Relaxed structures from a DFT study of the reaction O-H* + WCl6 → O-WCl5* + HCl (first ligand exchange) on α-cristobalite SiO2(101) with 4.9 single silanols per nm²

They can include metastable forms, forms that only their symmetry keeps from distorting, and reference structures, such as a clean host or a free molecule. Many lattices were held, and may come from another functional. Learned potentials proposed many of the starting structures, and made any amorphous part.

A slab (6 Cl, 16 H, 64 O, 32 Si and 1 W atoms), relaxed in r2SCAN+rVV10 with the first 40 atoms held:
119
Lattice="12.8567 0 0 -2.0524 12.6918 0 0 0 25" pbc="T T F"
H 7.08 2.814 6
H 3.353 5.987 6
H -0.375 9.16 6
H 8.755 12.333 6
H 1.73 0.184 6.474
H 10.859 3.357 6.474
H 7.132 6.53 6.474
H 3.405 9.703 6.474
O 5.86 1.102 7.332
O 2.133 4.275 7.332
O 11.262 7.448 7.332
O 7.535 10.621 7.332
Si 6.589 2.542 7.355
Si 2.862 5.715 7.355
Si -0.866 8.888 7.355
Si 8.264 12.061 7.355
Si 2.254 0.294 7.843
O 9.266 0.518 7.774
Si 11.383 3.467 7.843
O 5.539 3.691 7.774
Si 7.656 6.64 7.843
O 1.812 6.864 7.774
Si 3.929 9.813 7.843
O 10.942 10.037 7.774
O 0 2.816 7.898
O 9.129 5.989 7.898
O 5.402 9.162 7.898
O 1.675 12.335 7.898
Si 5.232 0.017 8.345
O 2.383 1.84 8.29
Si 1.505 3.19 8.345
O 11.512 5.013 8.29
Si 10.634 6.363 8.345
O 7.785 8.186 8.29
Si 6.907 9.536 8.345
O 4.058 11.358 8.29
O 7.806 2.577 8.414
O 4.078 5.75 8.414
O 0.351 8.923 8.414
O 9.48 12.096 8.414
Si 9.1 1.718 8.852
O 10.409 2.667 8.867
Si 5.38 4.893 8.854
O 6.681 5.85 8.864
Si 1.651 8.066 8.856
O 2.954 9.02 8.865
Si 10.78 11.242 8.852
O -0.772 12.193 8.866
O 5.253 0.653 9.825
O 1.535 3.797 9.84
O 10.659 6.999 9.826
O 6.941 10.174 9.825
O 8.853 1.145 10.341
O 5.199 4.324 10.353
O 1.455 7.505 10.359
O 10.581 10.694 10.358
O 9.243 5.276 11.218
O 5.465 8.492 11.203
O 1.753 11.669 11.238
Si 4.589 0.399 11.27
O 0.067 2.138 11.264
Si 0.881 3.543 11.291
Si 9.993 6.712 11.262
Si 6.256 9.906 11.255
O 3.571 1.602 11.613
O -0.133 4.763 11.608
O 8.94 7.889 11.604
O 5.234 11.107 11.592
Si 9.362 1.309 11.868
Si 5.671 4.533 11.89
Si 1.925 7.699 11.899
Si 11.045 10.863 11.899
O 10.834 0.667 12.009
O 7.145 3.923 12.137
O 3.401 7.093 12.133
O -0.332 10.265 12.125
O 9.501 2.864 12.288
O 5.788 6.1 12.273
O 2.035 9.262 12.303
O 5.755 0.407 12.391
Si 12.346 1.102 12.37
O 2.03 3.547 12.426
Si 8.7 4.264 12.374
O 11.153 6.747 12.39
Si 4.948 7.473 12.363
O 7.408 9.899 12.393
Si 1.211 10.648 12.381
O -1.723 12.41 12.371
Si 8.726 9.027 12.738
O 8.342 0.512 12.84
Si 3.379 2.716 12.784
O 4.613 3.761 12.828
Si -0.379 5.885 12.75
O 0.879 6.899 12.84
O 10.002 10.016 12.8
Si 5.008 12.219 12.751
O 12.469 1.882 13.794
O 8.941 4.978 13.823
O 5.17 8.196 13.811
O 1.391 11.362 13.839
H 3.13 1.046 14.241
O 3.244 2.004 14.229
H 9.849 4.928 14.161
O -0.727 5.157 14.165
H 6.067 8.136 14.171
O 8.407 8.32 14.173
H 2.292 11.373 14.194
O 4.664 11.479 14.16
H -0.355 4.277 14.306
H 8.732 7.419 14.298
H 4.96 10.566 14.262
H -0.15 1.369 14.578
Cl 8.934 11.749 15.252
Cl -1.316 9.784 15.512
Cl 0.97 0.225 16.261
W 10.396 11.156 16.918
Cl 9.036 9.436 17.525
Cl 9.298 12.573 18.349
Cl -0.985 10.678 18.598

A slab (6 Cl, 16 H, 64 O, 32 Si and 1 W atoms), relaxed in r2SCAN+rVV10 with the first 40 atoms held:
119
Lattice="12.8567 0 0 -2.0524 12.6918 0 0 0 25" pbc="T T F"
H 7.08 2.814 6
H 3.353 5.987 6
H -0.375 9.16 6
H 8.755 12.333 6
H 1.73 0.184 6.474
H 10.859 3.357 6.474
H 7.132 6.53 6.474
H 3.405 9.703 6.474
O 5.86 1.102 7.332
O 2.133 4.275 7.332
O 11.262 7.448 7.332
O 7.535 10.621 7.332
Si 6.589 2.542 7.355
Si 2.862 5.715 7.355
Si -0.866 8.888 7.355
Si 8.264 12.061 7.355
Si 2.254 0.294 7.843
O 9.266 0.518 7.774
Si 11.383 3.467 7.843
O 5.539 3.691 7.774
Si 7.656 6.64 7.843
O 1.812 6.864 7.774
Si 3.929 9.813 7.843
O 10.942 10.037 7.774
O 0 2.816 7.898
O 9.129 5.989 7.898
O 5.402 9.162 7.898
O 1.675 12.335 7.898
Si 5.232 0.017 8.345
O 2.383 1.84 8.29
Si 1.505 3.19 8.345
O 11.512 5.013 8.29
Si 10.634 6.363 8.345
O 7.785 8.186 8.29
Si 6.907 9.536 8.345
O 4.058 11.358 8.29
O 7.806 2.577 8.414
O 4.078 5.75 8.414
O 0.351 8.923 8.414
O 9.48 12.096 8.414
Si 10.774 11.239 8.849
Si 9.109 1.72 8.854
O 10.409 2.677 8.865
Si 5.379 4.893 8.856
O 6.681 5.848 8.865
Si 1.651 8.064 8.854
O 2.951 9.024 8.868
O -0.77 12.185 8.869
O 1.531 3.851 9.81
O 10.665 7.013 9.82
O 6.943 10.183 9.818
O 5.228 0.611 9.855
O 10.519 10.677 10.34
O 8.935 1.147 10.353
O 5.197 4.325 10.36
O 1.463 7.481 10.351
O 0.152 2.115 11.21
Si 0.872 3.566 11.248
O 9.22 5.338 11.223
O 5.47 8.522 11.216
Si 4.626 0.407 11.338
Si 10.002 6.755 11.263
Si 6.267 9.935 11.255
O 1.77 11.686 11.404
O -0.2 4.726 11.589
O 8.982 7.956 11.608
O 5.259 11.151 11.581
O 3.622 1.619 11.701
Si 9.429 1.364 11.883
Si 5.69 4.546 11.891
Si 1.938 7.643 11.891
Si 11.032 10.852 11.862
O -0.353 10.195 11.976
O 10.907 0.759 12.119
O 7.159 3.926 12.129
O 3.428 7.078 12.121
O 9.543 2.93 12.257
O 5.818 6.115 12.257
O 2.013 9.206 12.31
O -1.649 12.401 12.284
Si 12.458 1.112 12.368
O 2.047 3.639 12.351
Si 8.706 4.305 12.371
O 11.172 6.768 12.383
Si 4.969 7.483 12.362
O 7.423 9.939 12.385
Si 1.153 10.558 12.378
O 5.794 0.399 12.456
Si -0.395 5.855 12.738
O 8.384 0.583 12.831
Si 3.357 2.799 12.79
O 0.914 6.803 12.816
Si 8.736 9.075 12.756
O 10.01 10.072 12.841
Si 5.092 12.239 12.778
O 4.641 3.78 12.856
O -0.163 1.832 13.811
O 8.933 4.999 13.828
O 5.178 8.192 13.817
O 1.249 11.194 13.919
H 0.749 1.817 14.145
H 1.913 11.903 14.061
O 2.911 2.202 14.229
H 9.835 4.944 14.177
O -0.768 5.142 14.153
H 6.079 8.161 14.174
O 8.374 8.359 14.171
H 4.945 10.532 14.224
O 4.927 11.496 14.2
H -0.4 4.265 14.32
H 8.772 7.501 14.359
H 3.469 1.61 14.758
Cl -0.234 9.066 14.847
Cl -0.795 12.204 15.816
Cl 2.696 9.42 15.858
Cl 2.31 12.639 15.935
W 0.815 10.651 16.209
Cl -0.657 9.567 17.647
Cl 1.635 11.123 18.325

A slab (6 Cl, 16 H, 64 O, 32 Si and 1 W atoms), relaxed in r2SCAN+rVV10 with the first 40 atoms held:
119
Lattice="12.8567 0 0 -2.0524 12.6918 0 0 0 25" pbc="T T F"
H 7.08 2.814 6
H 3.353 5.987 6
H -0.375 9.16 6
H 8.755 12.333 6
H 1.73 0.184 6.474
H 10.859 3.357 6.474
H 7.132 6.53 6.474
H 3.405 9.703 6.474
O 5.86 1.102 7.332
O 2.133 4.275 7.332
O 11.262 7.448 7.332
O 7.535 10.621 7.332
Si 6.589 2.542 7.355
Si 2.862 5.715 7.355
Si -0.866 8.888 7.355
Si 8.264 12.061 7.355
Si 2.254 0.294 7.843
O 9.266 0.518 7.774
Si 11.383 3.467 7.843
O 5.539 3.691 7.774
Si 7.656 6.64 7.843
O 1.812 6.864 7.774
Si 3.929 9.813 7.843
O 10.942 10.037 7.774
O 0 2.816 7.898
O 9.129 5.989 7.898
O 5.402 9.162 7.898
O 1.675 12.335 7.898
Si 5.232 0.017 8.345
O 2.383 1.84 8.29
Si 1.505 3.19 8.345
O 11.512 5.013 8.29
Si 10.634 6.363 8.345
O 7.785 8.186 8.29
Si 6.907 9.536 8.345
O 4.058 11.358 8.29
O 7.806 2.577 8.414
O 4.078 5.75 8.414
O 0.351 8.923 8.414
O 9.48 12.096 8.414
Si 1.649 8.064 8.845
Si 10.784 11.243 8.848
Si 9.111 1.72 8.856
O 10.41 2.678 8.865
Si 5.376 4.893 8.861
O 6.681 5.847 8.864
O 2.95 9.025 8.869
O -0.768 12.193 8.867
O 1.544 3.915 9.772
O 10.649 7.018 9.819
O 6.978 10.165 9.823
O 5.133 0.546 9.878
O 1.433 7.475 10.332
O 8.954 1.149 10.359
O 5.188 4.339 10.37
O 10.618 10.688 10.356
O 0.267 2.138 11.172
Si 0.907 3.622 11.211
O 5.437 8.586 11.248
O 9.2 5.381 11.259
Si 9.999 6.786 11.277
Si 6.302 9.958 11.267
Si 4.684 0.476 11.431
O -0.222 4.722 11.556
O 9.018 8.014 11.636
O 5.343 11.219 11.553
O 3.67 1.686 11.768
O 1.884 11.764 11.812
Si 9.504 1.39 11.87
Si 5.699 4.578 11.896
Si 1.954 7.601 11.853
Si -1.749 10.909 11.881
O 3.441 7.014 12.019
O 11.004 0.828 12.057
O 7.156 3.924 12.107
O -0.283 10.248 12.112
O 9.565 2.961 12.226
O 5.85 6.152 12.244
O 6.007 0.603 12.339
Si 12.547 1.171 12.344
O 2.095 3.775 12.282
Si 4.956 7.491 12.347
O 2.055 9.161 12.299
O -1.561 12.459 12.284
Si 8.695 4.313 12.379
O 11.19 6.769 12.374
O 7.437 9.926 12.414
Si 1.234 10.51 12.562
Si -0.392 5.839 12.718
Si 5.183 12.317 12.734
Si 3.352 2.904 12.804
O 0.925 6.782 12.792
Si 8.798 9.136 12.792
O 10.039 10.175 12.834
O 8.551 0.556 12.868
O 4.652 3.859 12.898
O -0.091 1.915 13.777
O 5.155 8.094 13.841
O 8.855 4.95 13.862
H 5.021 9.039 13.995
H 0.835 1.974 14.083
O -0.722 5.121 14.139
O 4.906 11.454 14.081
O 2.786 2.372 14.227
H -0.46 4.194 14.232
H 9.754 5.068 14.197
O 1.307 10.748 14.243
O 8.72 8.492 14.271
H 8.012 7.864 14.447
H 1.781 11.664 14.573
H 3.356 1.747 14.726
Cl -0.873 8.665 14.706
H 4.353 11.909 14.743
Cl 4.646 0.343 15.296
Cl 2.211 8.061 15.319
W 0.712 9.626 15.977
Cl -0.591 11.461 16.33
Cl 2.393 10.623 17.113
Cl -0.014 8.529 17.794

A slab (6 Cl, 16 H, 64 O, 32 Si and 1 W atoms), relaxed in r2SCAN+rVV10 with the first 40 atoms held:
119
Lattice="12.8567 0 0 -2.0524 12.6918 0 0 0 25" pbc="T T F"
H 7.08 2.814 6
H 3.353 5.987 6
H -0.375 9.16 6
H 8.755 12.333 6
H 1.73 0.184 6.474
H 10.859 3.357 6.474
H 7.132 6.53 6.474
H 3.405 9.703 6.474
O 5.86 1.102 7.332
O 2.133 4.275 7.332
O 11.262 7.448 7.332
O 7.535 10.621 7.332
Si 6.589 2.542 7.355
Si 2.862 5.715 7.355
Si -0.866 8.888 7.355
Si 8.264 12.061 7.355
Si 2.254 0.294 7.843
O 9.266 0.518 7.774
Si 11.383 3.467 7.843
O 5.539 3.691 7.774
Si 7.656 6.64 7.843
O 1.812 6.864 7.774
Si 3.929 9.813 7.843
O 10.942 10.037 7.774
O 0 2.816 7.898
O 9.129 5.989 7.898
O 5.402 9.162 7.898
O 1.675 12.335 7.898
Si 5.232 0.017 8.345
O 2.383 1.84 8.29
Si 1.505 3.19 8.345
O 11.512 5.013 8.29
Si 10.634 6.363 8.345
O 7.785 8.186 8.29
Si 6.907 9.536 8.345
O 4.058 11.358 8.29
O 7.806 2.577 8.414
O 4.078 5.75 8.414
O 0.351 8.923 8.414
O 9.48 12.096 8.414
Si 1.649 8.063 8.849
Si 10.775 11.241 8.843
Si 9.108 1.719 8.853
O 10.41 2.675 8.865
Si 5.379 4.894 8.854
O 6.681 5.849 8.865
O 2.949 9.024 8.869
O -0.768 12.185 8.869
O 1.554 3.841 9.819
O 10.653 7.009 9.823
O 6.95 10.171 9.826
O 5.239 0.612 9.85
O 8.929 1.139 10.349
O 1.442 7.471 10.339
O 10.525 10.673 10.33
O 5.201 4.323 10.355
O 0.169 2.117 11.209
O 5.476 8.532 11.25
Si 4.653 0.419 11.339
Si 0.907 3.557 11.265
O 9.265 5.329 11.272
Si 10.027 6.757 11.288
Si 6.308 9.923 11.281
O 1.804 11.696 11.417
O -0.143 4.73 11.617
O 5.307 11.144 11.621
O 3.642 1.625 11.684
O 9.008 7.952 11.655
Si 11.072 10.847 11.836
Si 9.463 1.343 11.868
Si 5.723 4.538 11.877
Si 1.97 7.62 11.86
O -0.318 10.158 11.919
O 3.451 7.018 12.028
O 10.941 0.72 12.055
O 7.185 3.896 12.089
O 9.577 2.905 12.25
Si 12.482 1.086 12.342
O 5.848 6.102 12.258
O 2.079 9.194 12.26
Si 1.188 10.525 12.318
O -1.583 12.397 12.254
O 5.846 0.441 12.427
O 2.067 3.596 12.39
Si 8.727 4.274 12.387
O 11.226 6.778 12.376
Si 4.976 7.454 12.356
O 7.463 9.905 12.406
O 8.447 0.553 12.843
Si 3.404 2.785 12.797
Si -0.351 5.87 12.753
O 0.953 6.831 12.834
Si 8.803 9.084 12.805
O 10.065 10.098 12.84
Si 5.118 12.259 12.779
O 4.679 3.774 12.851
O -0.189 1.788 13.802
O 5.207 8.043 13.849
O 8.871 4.913 13.868
O 1.181 11.015 13.901
H 4.99 8.964 14.042
H 0.676 1.677 14.221
H 9.764 5.087 14.194
O -0.707 5.175 14.179
O 4.906 11.435 14.163
O 3.057 2.154 14.251
H -0.385 4.278 14.326
O 8.699 8.453 14.286
H 7.964 7.858 14.466
H 3.754 1.741 14.776
H 4.381 11.841 14.864
Cl 6.541 2.401 15.143
Cl -0.57 9.022 15.167
Cl 2.674 9.198 15.672
W 0.907 10.665 15.696
Cl -0.765 12.232 15.806
Cl 2.432 12.39 16.226
H 7.013 2.142 16.305
Cl 0.63 10.225 17.932

A slab (6 Cl, 16 H, 64 O, 32 Si and 1 W atoms), relaxed in r2SCAN+rVV10 with the first 40 atoms held:
119
Lattice="12.8567 0 0 -2.0524 12.6918 0 0 0 25" pbc="T T F"
H 7.08 2.814 6
H 3.353 5.987 6
H -0.375 9.16 6
H 8.755 12.333 6
H 1.73 0.184 6.474
H 10.859 3.357 6.474
H 7.132 6.53 6.474
H 3.405 9.703 6.474
O 5.86 1.102 7.332
O 2.133 4.275 7.332
O 11.262 7.448 7.332
O 7.535 10.621 7.332
Si 6.589 2.542 7.355
Si 2.862 5.715 7.355
Si -0.866 8.888 7.355
Si 8.264 12.061 7.355
Si 2.254 0.295 7.843
O 9.267 0.518 7.774
Si 11.383 3.467 7.843
O 5.539 3.691 7.774
Si 7.656 6.64 7.843
O 1.812 6.864 7.774
Si 3.929 9.813 7.843
O 10.941 10.037 7.774
O 0 2.816 7.898
O 9.129 5.989 7.898
O 5.402 9.162 7.898
O 1.675 12.335 7.898
Si 5.232 0.017 8.345
O 2.383 1.84 8.29
Si 1.505 3.19 8.345
O 11.512 5.013 8.29
Si 10.634 6.363 8.345
O 7.785 8.186 8.29
Si 6.907 9.536 8.345
O 4.058 11.358 8.29
O 7.806 2.577 8.414
O 4.078 5.75 8.414
O 0.351 8.923 8.414
O 9.481 12.096 8.414
Si 10.775 11.238 8.849
Si 9.108 1.72 8.853
O 10.409 2.677 8.864
Si 5.378 4.893 8.855
O 6.681 5.848 8.866
Si 1.651 8.067 8.857
O 2.955 9.02 8.867
O -0.772 12.187 8.869
O 5.264 0.627 9.839
O 1.538 3.828 9.824
O 10.669 7.009 9.82
O 6.923 10.176 9.825
O 10.522 10.666 10.338
O 8.93 1.157 10.356
O 5.183 4.327 10.357
O 1.451 7.518 10.366
O 0.111 2.12 11.221
O 9.194 5.329 11.202
Si 9.983 6.744 11.249
O 5.463 8.509 11.232
Si 4.611 0.382 11.292
Si 0.87 3.552 11.261
Si 6.252 9.927 11.267
O 1.746 11.669 11.274
O 3.597 1.603 11.604
O -0.172 4.743 11.592
O 8.96 7.944 11.585
O 5.241 11.134 11.615
Si 9.399 1.373 11.893
Si 5.652 4.533 11.896
Si 1.906 7.699 11.912
Si 11.025 10.839 11.864
O -0.363 10.19 12.014
O 10.872 0.764 12.146
O 7.129 3.933 12.139
O 3.387 7.11 12.148
O 9.515 2.94 12.278
O 5.757 6.098 12.286
O -1.684 12.394 12.28
O 5.758 0.388 12.429
Si 12.428 1.104 12.374
O 2.025 3.582 12.393
Si 8.676 4.314 12.364
O 11.14 6.746 12.382
Si 4.935 7.484 12.38
O 1.987 9.253 12.359
O 7.415 9.926 12.391
Si 1.149 10.636 12.368
Si 3.351 2.721 12.75
Si -0.404 5.869 12.735
Si 8.727 9.053 12.746
O 8.342 0.601 12.83
O 4.607 3.737 12.842
O 0.872 6.858 12.834
O 10 10.05 12.837
Si 5.055 12.248 12.788
O -0.175 1.811 13.824
O 8.905 5.045 13.808
O 5.141 8.191 13.836
O 1.276 11.439 13.779
H 0.741 1.775 14.142
O -0.762 5.133 14.147
O 3.004 1.986 14.162
H 9.807 4.987 14.157
H 8.669 7.379 14.233
H 6.051 8.219 14.168
O 8.397 8.304 14.154
O 4.933 11.545 14.237
H 3.378 1.103 14.286
H -0.438 4.23 14.262
H 4.764 10.597 14.26
H 1.061 11 14.612
Cl -0.828 8.576 15.109
Cl 2.377 8.541 15.614
Cl 0.533 10.843 16.947
Cl 0.524 6.248 16.95
W 0.524 8.515 16.959
Cl -1.327 8.55 18.301
Cl 1.867 8.565 18.809

A slab (6 Cl, 16 H, 64 O, 32 Si and 1 W atoms), relaxed in r2SCAN+rVV10 with the first 40 atoms held:
119
Lattice="12.8567 0 0 -2.0524 12.6918 0 0 0 25" pbc="T T F"
H 7.08 2.814 6
H 3.353 5.987 6
H -0.375 9.16 6
H 8.755 12.333 6
H 1.73 0.184 6.474
H 10.859 3.357 6.474
H 7.132 6.53 6.474
H 3.405 9.703 6.474
O 5.86 1.102 7.332
O 2.133 4.275 7.332
O 11.262 7.448 7.332
O 7.535 10.621 7.332
Si 6.589 2.542 7.355
Si 2.862 5.715 7.355
Si -0.866 8.888 7.355
Si 8.264 12.061 7.355
Si 2.254 0.295 7.843
O 9.267 0.518 7.774
Si 11.383 3.467 7.843
O 5.539 3.691 7.774
Si 7.656 6.64 7.843
O 1.812 6.864 7.774
Si 3.929 9.813 7.843
O 10.941 10.037 7.774
O 0 2.816 7.898
O 9.129 5.989 7.898
O 5.402 9.162 7.898
O 1.675 12.335 7.898
Si 5.232 0.017 8.345
O 2.383 1.84 8.29
Si 1.505 3.19 8.345
O 11.512 5.013 8.29
Si 10.634 6.363 8.345
O 7.785 8.186 8.29
Si 6.907 9.536 8.345
O 4.058 11.358 8.29
O 7.806 2.577 8.414
O 4.078 5.75 8.414
O 0.351 8.923 8.414
O 9.481 12.096 8.414
Si 9.105 1.72 8.855
O 10.408 2.674 8.865
Si 5.378 4.892 8.855
O 6.681 5.848 8.865
Si 1.651 8.066 8.854
O 2.955 9.021 8.866
Si 10.78 11.238 8.855
O -0.773 12.193 8.866
O 5.252 0.659 9.824
O 1.526 3.834 9.822
O 10.655 7.003 9.824
O 6.927 10.177 9.824
O 8.908 1.153 10.356
O 5.182 4.324 10.356
O 1.455 7.499 10.356
O 10.58 10.67 10.356
O 0.043 2.173 11.217
O 9.174 5.349 11.232
O 5.453 8.515 11.229
O 1.726 11.684 11.221
Si 4.565 0.41 11.258
Si 0.836 3.587 11.254
Si 9.968 6.762 11.258
Si 6.24 9.933 11.258
O 3.545 1.62 11.584
O -0.183 4.797 11.578
O 8.957 7.981 11.578
O 5.223 11.144 11.581
Si 9.361 1.366 11.898
Si 5.635 4.534 11.899
Si 1.91 7.708 11.899
Si 11.037 10.888 11.896
O 10.835 0.765 12.157
O 7.109 3.936 12.159
O 3.385 7.112 12.156
O -0.346 10.289 12.151
O 9.475 2.932 12.278
O 5.747 6.1 12.282
O 2.015 9.272 12.288
O -1.706 12.456 12.267
O 5.718 0.428 12.394
Si 12.383 1.149 12.373
O 1.989 3.602 12.39
Si 8.657 4.319 12.383
O 11.123 6.78 12.393
Si 4.933 7.489 12.382
O 7.394 9.954 12.394
Si 1.203 10.663 12.377
Si 3.31 2.734 12.74
Si -0.414 5.907 12.739
Si 8.718 9.088 12.738
Si 4.989 12.255 12.742
O 8.305 0.57 12.834
O 4.577 3.737 12.832
O 0.857 6.904 12.831
O 9.981 10.096 12.837
O -0.232 1.865 13.82
O 8.898 5.026 13.834
O 5.173 8.199 13.832
O 1.445 11.384 13.821
O 2.956 1.997 14.149
O -0.765 5.168 14.147
O 8.364 8.339 14.142
O 4.647 11.512 14.15
H 0.676 1.818 14.159
H 9.805 4.978 14.172
H 6.081 8.153 14.167
H 2.344 11.316 14.178
H 3.293 1.103 14.286
H -0.417 4.278 14.282
H 8.725 7.454 14.28
H 4.982 10.614 14.271
Cl -0.665 8.728 15.167
Cl -1.363 11.856 15.614
Cl 9.64 9.58 16.976
W -0.984 10.066 16.996
Cl 1.256 10.563 17.025
Cl -0.6 8.277 18.374
Cl -1.29 11.415 18.825

A slab (6 Cl, 16 H, 64 O, 32 Si and 1 W atoms), relaxed in r2SCAN+rVV10 with the first 40 atoms held:
119
Lattice="12.8567 0 0 -2.0524 12.6918 0 0 0 25" pbc="T T F"
H 7.08 2.814 6
H 3.353 5.987 6
H -0.375 9.16 6
H 8.755 12.333 6
H 1.73 0.184 6.474
H 10.859 3.357 6.474
H 7.132 6.53 6.474
H 3.405 9.703 6.474
O 5.86 1.102 7.332
O 2.133 4.275 7.332
O 11.262 7.448 7.332
O 7.535 10.621 7.332
Si 6.589 2.542 7.355
Si 2.862 5.715 7.355
Si -0.866 8.888 7.355
Si 8.264 12.061 7.355
Si 2.254 0.295 7.843
O 9.267 0.518 7.774
Si 11.383 3.467 7.843
O 5.539 3.691 7.774
Si 7.656 6.64 7.843
O 1.812 6.864 7.774
Si 3.929 9.813 7.843
O 10.941 10.037 7.774
O 0 2.816 7.898
O 9.129 5.989 7.898
O 5.402 9.162 7.898
O 1.675 12.335 7.898
Si 5.232 0.017 8.345
O 2.383 1.84 8.29
Si 1.505 3.19 8.345
O 11.512 5.013 8.29
Si 10.634 6.363 8.345
O 7.785 8.186 8.29
Si 6.907 9.536 8.345
O 4.058 11.358 8.29
O 7.806 2.577 8.414
O 4.078 5.75 8.414
O 0.351 8.923 8.414
O 9.481 12.096 8.414
Si 10.777 11.24 8.846
Si 9.107 1.718 8.852
O 10.407 2.677 8.864
Si 5.378 4.892 8.855
O 6.681 5.847 8.866
Si 1.652 8.068 8.855
O 2.956 9.021 8.868
O -0.772 12.189 8.868
O 5.274 0.639 9.833
O 1.54 3.841 9.819
O 10.635 6.993 9.833
O 6.931 10.18 9.82
O 8.939 1.119 10.342
O 10.545 10.667 10.338
O 5.172 4.322 10.354
O 1.454 7.524 10.367
O 0.083 2.161 11.208
O 5.493 8.494 11.227
Si 4.625 0.391 11.286
Si 0.867 3.578 11.256
O 9.191 5.358 11.304
Si 9.985 6.766 11.293
Si 6.264 9.921 11.26
O 1.758 11.678 11.252
O 3.603 1.602 11.605
O -0.155 4.779 11.598
O 8.987 7.989 11.64
O 5.235 11.116 11.601
Si 9.411 1.346 11.876
Si 5.659 4.512 11.89
Si 1.932 7.705 11.906
Si 11.069 10.881 11.851
O -0.331 10.213 12.023
O 10.888 0.741 12.143
O 7.125 3.882 12.108
O 3.41 7.106 12.126
O 9.524 2.916 12.222
O -1.628 12.442 12.231
O 5.776 6.076 12.282
O 5.773 0.392 12.422
Si 12.436 1.124 12.355
O 2.023 3.582 12.387
Si 8.663 4.273 12.398
O 11.17 6.782 12.396
Si 4.961 7.465 12.369
O 2.025 9.26 12.356
O 7.427 9.947 12.38
Si 1.19 10.642 12.357
Si 3.348 2.722 12.746
Si -0.38 5.897 12.75
O 8.361 0.567 12.82
O 4.606 3.732 12.844
O 0.895 6.891 12.845
Si 8.767 9.13 12.768
O 10.029 10.141 12.848
Si 5.059 12.231 12.773
O -0.164 1.81 13.815
O 5.171 8.173 13.826
O 1.337 11.432 13.774
O 8.807 4.861 13.899
H 0.764 1.822 14.101
O 2.984 1.984 14.155
H 9.696 5.063 14.214
O -0.71 5.18 14.172
H 6.054 8.087 14.209
O 8.489 8.424 14.203
H 4.905 10.545 14.218
O 4.897 11.51 14.213
H 3.357 1.101 14.281
H -0.426 4.265 14.284
H 1.434 10.928 14.59
H 8.979 8.712 14.98
Cl -0.848 8.673 15.161
Cl -1.423 11.807 15.654
Cl 1.251 10.434 16.906
W -1.02 10.014 17.001
Cl 9.57 9.587 17.113
Cl -0.619 8.218 18.354
Cl -1.188 11.354 18.843

A slab (6 Cl, 16 H, 64 O, 32 Si and 1 W atoms), relaxed in r2SCAN+rVV10 with the first 40 atoms held:
119
Lattice="12.8567 0 0 -2.0524 12.6918 0 0 0 25" pbc="T T F"
H 7.08 2.814 6
H 3.353 5.987 6
H -0.375 9.16 6
H 8.755 12.333 6
H 1.73 0.184 6.474
H 10.859 3.357 6.474
H 7.132 6.53 6.474
H 3.405 9.703 6.474
O 5.86 1.102 7.332
O 2.133 4.275 7.332
O 11.262 7.448 7.332
O 7.535 10.621 7.332
Si 6.589 2.542 7.355
Si 2.862 5.715 7.355
Si -0.866 8.888 7.355
Si 8.264 12.061 7.355
Si 2.254 0.294 7.843
O 9.266 0.518 7.774
Si 11.383 3.467 7.843
O 5.539 3.691 7.774
Si 7.656 6.64 7.843
O 1.812 6.864 7.774
Si 3.929 9.813 7.843
O 10.942 10.037 7.774
O 0 2.816 7.898
O 9.129 5.989 7.898
O 5.402 9.162 7.898
O 1.675 12.335 7.898
Si 5.232 0.017 8.345
O 2.383 1.84 8.29
Si 1.505 3.19 8.345
O 11.512 5.013 8.29
Si 10.634 6.363 8.345
O 7.785 8.186 8.29
Si 6.907 9.536 8.345
O 4.058 11.358 8.29
O 7.806 2.577 8.414
O 4.078 5.75 8.414
O 0.351 8.923 8.414
O 9.48 12.096 8.414
Si 9.108 1.72 8.854
O 10.409 2.677 8.866
Si 5.378 4.893 8.856
O 6.681 5.847 8.866
Si 1.652 8.069 8.852
O 2.956 9.021 8.867
Si 10.775 11.238 8.852
O -0.773 12.187 8.868
O 5.262 0.626 9.84
O 1.532 3.827 9.826
O 10.667 7.001 9.825
O 6.927 10.175 9.825
O 10.527 10.665 10.341
O 8.928 1.152 10.355
O 5.184 4.33 10.36
O 1.453 7.518 10.357
O 0.122 2.099 11.218
O 9.195 5.316 11.205
O 5.482 8.496 11.238
Si 4.611 0.375 11.293
Si 0.866 3.538 11.261
Si 9.983 6.731 11.255
Si 6.263 9.919 11.269
O 1.743 11.663 11.269
O 3.598 1.595 11.614
O -0.191 4.713 11.603
O 8.96 7.93 11.593
O 5.242 11.118 11.617
Si 9.401 1.359 11.892
Si 5.654 4.528 11.899
Si 1.916 7.689 11.898
Si 11.038 10.827 11.868
O -0.346 10.186 12.008
O 10.876 0.752 12.138
O 7.129 3.919 12.137
O 3.396 7.094 12.128
O 9.514 2.925 12.28
O 5.765 6.09 12.301
O -1.681 12.381 12.292
O 5.763 0.381 12.425
Si 12.431 1.091 12.375
O 2.024 3.579 12.392
Si 8.676 4.3 12.366
O 11.137 6.727 12.392
Si 4.94 7.476 12.381
O 2.004 9.238 12.367
O 7.431 9.928 12.389
Si 1.165 10.622 12.37
Si -0.403 5.853 12.736
Si 8.735 9.045 12.75
O 8.347 0.581 12.83
Si 3.349 2.719 12.754
O 4.607 3.733 12.843
O 0.875 6.84 12.798
O 10.019 10.027 12.84
Si 5.055 12.234 12.786
O -0.183 1.806 13.823
O 8.9 5.024 13.813
O 5.123 8.186 13.84
O 1.291 11.399 13.795
H 0.727 1.762 14.156
O 2.996 1.998 14.171
H 9.798 4.964 14.17
O -0.724 5.146 14.17
H 6.026 8.207 14.188
O 8.389 8.308 14.16
O 4.917 11.528 14.234
H 3.389 1.129 14.326
H -0.397 4.246 14.296
H 8.677 7.391 14.258
H 4.79 10.572 14.251
H 1.475 10.874 14.585
Cl -0.192 8.563 15.244
Cl 2.416 6.598 15.503
Cl 2.634 9.725 16.282
W 1.26 7.954 16.914
Cl -0.105 6.228 17.492
Cl 0.152 9.352 18.355
Cl 2.73 7.462 18.595
